AlRh in Pm-3m, No. 221, Co in solid solution, element-rich limits at μi = μi(pure element) or where a vacancy formation energy reaches zero, other compounds neglected by optB86b-vdW on r2SCAN geometries (remark: the same calculation in r2SCAN missed its lab check) → equilibrium activation energy of diffusion by Al vacancies, from its most stable site (Rh-rich) 2.59 eV, equilibrium activation energy of diffusion by Al vacancies, from its most stable site (Al-rich) 6.98 eV